First-principles data

With DD-RSH-CAM, we obtain for ReBaF6 (R-3) a theoretical energy gap of 8.98 eV.